Simulation summary

r2SCAN+rVV10 predicts that the reaction SiH2Cl2(g) + Cl* → H* + SiHCl3(g) (exchange with a surface group; the two bonds swap partners) at a surface Ge atom on Cl/Ge(001)-(2×1) (in-plane supercell area 2.56 nm²) has a new H-Ge bond length in the product of 1.53 Å.